DFT results

Na2PdH3 (Immm) by r2SCAN → magnetization M 0.00 μB per atom